First-principles data

According to r²SCAN+rVV10, the band of the symmetric C-H stretch of CH2 bonded to C and O (3 modes per cell) at the reacting site after the step O-H* + Si(OEt)4 → O-Si(OEt)3* + EtOH on amorphous InGaZnO4 with 6.9 OH/nm² (slab model with a cell area of 1.2 nm²) (remark: not checked against measurements; one small patch, and a learned potential made the glass; the product may have lower forms) has an infrared band strength per cell for out-of-plane polarisation of 19 km/mol.
At the DFT (r2SCAN) level, an O atom (bonded to 2 In and 2 Ga; to 1 In and 2 Ga without the defect; 3.27 Å from the defect) at interstitial H (charge -1; as a hydroxyl; nearest metals Ga at 2.5 Å, In at 2.5 Å, In at 2.9 Å, In at 2.9 Å and Ga at 2.9 Å) in amorphous indium gallium oxide with an atomic In:Ga ratio of 2:1 (remark: not checked against measurements; a learned potential made the glass; metals trap two of the electrons, and in HSE06 such forms are almost never as stable as charge +1; includes a lasting rearrangement of the glass; without the cell's charged background, about 0.2 eV higher per unit of positive charge; with the core hole its sign may differ) shows an O 1s binding energy shift in the initial-state approximation, relative to the O mean in the pristine film of 0.08 eV and an O 1s binding energy shift without final-state effects, relative to the same atom in the absence of the defect of 0.21 eV.